Computed values

A Ga atom (bonded to 5 O; 3.69 Å from the defect) at an O vacancy holding one H (charge -1; as H on metal; the missing O was bonded to 3 Ga; nearest metals Ga at 1.4 Å, Ga at 1.7 Å, Ga at 2.1 Å, Ga at 3.1 Å and Ga at 3.5 Å) in non-crystalline Ga₂O₃ was studied in DFT (r2SCAN) (remark: not checked against measurements; a learned potential made the glass; metals trap two of the electrons; without the cell's charged background, about 0.2 eV higher per unit of positive charge; with the core hole its sign may differ), where its initial-state ΔBE(Ga 1s) vs. the Ga mean in the defect-free film equals -0.16 eV and its initial-state chemical shift of the Ga 1s XPS binding energy from the same atom's defect-free value equals -0.06 eV.
Within DFT (r2SCAN), a Ga atom (bonded to 5 O; 3.53 Å from the defect) at an O vacancy holding one H (charge -1; as H on metal; the missing O was bonded to 2 In and 1 Ga; nearest metals In at 1.9 Å, In at 1.9 Å, Ga at 1.9 Å, In at 3.3 Å and Ga at 3.5 Å) in amorphous oxide of In and Ga in the atomic ratio 1:2 (remark: not checked against measurements; a learned potential made the glass; metals trap two of the electrons, and in HSE06 such forms are almost never as stable as charge +1; without the cell's charged background, about 0.2 eV higher per unit of positive charge; with the core hole its sign may differ) is found to have an initial-state ΔBE(Ga 1s) vs. the Ga mean in the defect-free film of -0.43 eV and an initial-state chemical shift of the Ga 1s XPS binding energy from the same atom's defect-free value of -0.05 eV.
Within DFT (r2SCAN), a Ga atom (bonded to 4 O; 2.55 Å from the defect) at interstitial H (charge +1; as a hydroxyl; nearest metals In at 2.5 Å, Ga at 2.6 Å, In at 2.6 Å, Ga at 2.8 Å and In at 2.8 Å) in amorphous oxide of In and Ga in the atomic ratio 2:1 (remark: not checked against measurements; a learned potential made the glass; without the cell's charged background, about 0.2 eV higher per unit of positive charge; with the core hole its sign may differ) is found to have an initial-state ΔBE(Ga 1s) vs. the Ga mean in the defect-free film of 0.25 eV and an initial-state chemical shift of the Ga 1s XPS binding energy from the same atom's defect-free value of 0.04 eV.
A Ga atom (neighbours O at 1.81, 1.85, 1.85 and 1.94 Å; nearest metal In at 3.05 Å; 2.7 Å from the defect) at interstitial H (charge +1; as a hydroxyl; nearest metals Ga at 2.5 Å, In at 2.6 Å, Ga at 2.7 Å, In at 2.9 Å and Ga at 2.9 Å) in amorphous multicomponent oxide with In, Ga and Zn cations in a mole ratio of 2:3:1 was studied in DFT (r2SCAN) (remark: not checked against measurements; a learned potential made the glass; without the cell's charged background, about 0.2 eV higher per unit of positive charge; with the core hole its sign may differ), where its initial-state ΔBE(Ga 1s) vs. the Ga mean in the defect-free film equals 0.09 eV and its initial-state chemical shift of the Ga 1s XPS binding energy from the same atom's defect-free value equals 0.16 eV.
A Ga atom (with a share of the trapped electrons; neighbours O at 1.90 and 1.90 Å; nearest metal Zn at 2.55 Å; 2.42 Å from the defect) at an O vacancy holding one H (charge -1; as H on metal; the missing O was bonded to 2 In and 1 Ga; nearest metals In at 1.9 Å, In at 2.1 Å, Ga at 2.4 Å, Ga at 3.3 Å and Ga at 3.4 Å) in amorphous In-Ga-Zn oxide (In:Ga:Zn = 3:2:1) was studied in DFT (r2SCAN) (remark: not checked against measurements; a learned potential made the glass; it may ionize in a larger cell; metals trap two of the electrons, and in HSE06 such forms are almost never as stable as charge +1; without the cell's charged background, about 0.2 eV higher per unit of positive charge; with the core hole its sign may differ), where its initial-state ΔBE(Ga 1s) vs. the Ga mean in the defect-free film equals 0.04 eV and its initial-state chemical shift of the Ga 1s XPS binding energy from the same atom's defect-free value equals 0.08 eV.
A Ga atom (bonded to 5 O; 3.86 Å from the defect) at interstitial H (charge -1; as a hydroxyl; nearest metals In at 2.6 Å, In at 2.6 Å, In at 2.7 Å, Ga at 3.1 Å and In at 3.1 Å) in amorphous multicomponent oxide with In, Ga and Zn cations in a mole ratio of 4:1:1 was studied in DFT (r2SCAN) (remark: not checked against measurements; a learned potential made the glass; metals trap two of the electrons, and in HSE06 such forms are almost never as stable as charge +1; includes a lasting rearrangement of the glass; without the cell's charged background, about 0.2 eV higher per unit of positive charge; with the core hole its sign may differ), where its initial-state ΔBE(Ga 1s) vs. the Ga mean in the defect-free film equals -0.06 eV and its initial-state chemical shift of the Ga 1s XPS binding energy from the same atom's defect-free value equals -0.05 eV.
A Ga atom (bonded to 4 O; 3.86 Å from the defect) at an O vacancy with one H 3.7 Å away (charge -1; as H on metal; the missing O was bonded to 1 In, 1 Ga and 2 Zn; the metals nearest to the vacant site are Ga at 1.2 Å, Ga at 1.7 Å, Ga at 2.8 Å, Zn at 3.0 Å and In at 3.3 Å) in amorphous InGaZnO₄ quenched at 3 K/ps was studied in DFT (r2SCAN) (remark: not checked against measurements; a learned potential made the glass; it may ionize in a larger cell; metals trap two of the electrons, and in HSE06 such forms are almost never as stable as charge +1; without the cell's charged background, about 0.2 eV higher per unit of positive charge; with the core hole its sign may differ), where its initial-state ΔBE(Ga 1s) vs. the Ga mean in the defect-free film equals -0.19 eV and its initial-state chemical shift of the Ga 1s XPS binding energy from the same atom's defect-free value equals 0.11 eV.
A Ga atom (with a share of the trapped electrons; neighbours O at 1.89, 1.89 and 1.91 Å; nearest metal Ga at 2.41 Å; 1.41 Å from the defect) at an O vacancy (charge 0; the missing O was bonded to 3 Ga and 1 Zn; nearest metals Ga at 1.4 Å, Ga at 1.8 Å, Zn at 2.6 Å, Ga at 2.8 Å and Ga at 3.5 Å) in amorphous oxide of Ga and Zn in the atomic ratio 5:1 was studied in DFT (r2SCAN) (remark: not checked against measurements; a learned potential made the glass; includes a lasting rearrangement of the glass; with the core hole its sign may differ), where its initial-state ΔBE(Ga 1s) vs. the Ga mean in the defect-free film equals -0.14 eV and its initial-state chemical shift of the Ga 1s XPS binding energy from the same atom's defect-free value equals -0.13 eV.
A Ga atom (bonded to 4 O; 3.78 Å from the defect) at an O vacancy (charge +2; the missing O was bonded to 3 Ga; nearest metals Ga at 2.0 Å, Ga at 2.5 Å, Ga at 3.1 Å, Ga at 3.5 Å and Ga at 3.5 Å) in amorphous oxide of Ga and Zn in the atomic ratio 2:1 was studied in DFT (r2SCAN) (remark: not checked against measurements; a learned potential made the glass; without the cell's charged background, about 0.2 eV higher per unit of positive charge; with the core hole its sign may differ), where its initial-state ΔBE(Ga 1s) vs. the Ga mean in the defect-free film equals -0.09 eV and its initial-state chemical shift of the Ga 1s XPS binding energy from the same atom's defect-free value equals 0.03 eV.
Within DFT (r2SCAN), a Ga atom (neighbours O at 1.80, 1.85 and 1.86 Å; H at 1.68 Å; nearest metal Ga at 3.08 Å; 1.68 Å from the defect) at an O vacancy holding two H (charge 0; as two H on metals; the missing O was bonded to 3 Ga; nearest metals Ga at 1.9 Å, Ga at 2.0 Å, Ga at 2.1 Å, Ga at 3.7 Å and Ga at 3.9 Å) in amorphous oxide of In and Ga in the atomic ratio 1:5 (remark: not checked against measurements; a learned potential made the glass; with the core hole its sign may differ) is found to have an initial-state ΔBE(Ga 1s) vs. the Ga mean in the defect-free film of 0.53 eV and an initial-state chemical shift of the Ga 1s XPS binding energy from the same atom's defect-free value of 0.46 eV.
Within DFT (r2SCAN), a Ga atom (bonded to 4 O; 3.80 Å from the defect) at an O vacancy holding one H (charge -1; as H on metal; the missing O was bonded to 1 In, 1 Ga and 2 Zn; nearest metals Ga at 1.7 Å, Zn at 1.9 Å, Zn at 1.9 Å, In at 2.6 Å and Ga at 3.2 Å) in amorphous In-Ga-Zn oxide (In:Ga:Zn = 4:2:3) (remark: not checked against measurements; a learned potential made the glass; metals trap two of the electrons, and in HSE06 such forms are almost never as stable as charge +1; without the cell's charged background, about 0.2 eV higher per unit of positive charge; with the core hole its sign may differ) is found to have an initial-state ΔBE(Ga 1s) vs. the Ga mean in the defect-free film of -0.20 eV and an initial-state chemical shift of the Ga 1s XPS binding energy from the same atom's defect-free value of 0.16 eV.
Within DFT (r2SCAN), a Ga atom (with a share of the trapped electrons; neighbours O at 1.87, 1.88 and 1.91 Å; nearest metal In at 2.58 Å; 2.49 Å from the defect) at interstitial H (charge -1; as a hydroxyl; nearest metals Zn at 2.4 Å, Ga at 2.5 Å, Ga at 2.5 Å, Ga at 2.6 Å and Zn at 3.3 Å) in amorphous multicomponent oxide with In, Ga and Zn cations in a mole ratio of 2:1:3 (remark: not checked against measurements; a learned potential made the glass; metals trap two of the electrons, and in HSE06 such forms are almost never as stable as charge +1; includes a lasting rearrangement of the glass; without the cell's charged background, about 0.2 eV higher per unit of positive charge; with the core hole its sign may differ) is found to have an initial-state ΔBE(Ga 1s) vs. the Ga mean in the defect-free film of 0.11 eV and an initial-state chemical shift of the Ga 1s XPS binding energy from the same atom's defect-free value of 0.26 eV.
Within DFT (r2SCAN), a Ga atom (bonded to 4 O; 3.81 Å from the defect) at an O vacancy (charge +2; the missing O was bonded to 3 Ga; nearest metals Ga at 1.7 Å, Ga at 2.3 Å, Ga at 2.3 Å, Ga at 3.4 Å and Ga at 3.6 Å) in amorphous multicomponent oxide with In, Ga and Zn cations in a mole ratio of 1:4:1 (remark: not checked against measurements; a learned potential made the glass; without the cell's charged background, about 0.2 eV higher per unit of positive charge; with the core hole its sign may differ) is found to have an initial-state ΔBE(Ga 1s) vs. the Ga mean in the defect-free film of 0.24 eV and an initial-state chemical shift of the Ga 1s XPS binding energy from the same atom's defect-free value of 0.14 eV.